{"formula": "an α-In2Se3-type monolayer of In2S3", "case": "at +4% biaxial strain, relaxed from a polar start, fourfold metal below and sixfold above", "xc": "HSE06 on r2SCAN+rVV10 geometries", "remark": "not checked against measurements", "out-of-plane 2D polarization (positive upward) [pC/m]": -14.16, "electrostatic potential step (vacuum above minus below) [V]": -1.600}
{"formula": "1L CuInP2S6 (CuInP2S6 structure type)", "case": "ε_biaxial = -1%, optimized from a polar input structure, P along +z", "xc": "HSE06 on r2SCAN+rVV10 geometries", "remark": "not checked against measurements", "out-of-plane 2D polarization (positive upward) [pC/m]": 4.350, "electrostatic potential step (vacuum above minus below) [V]": 0.491}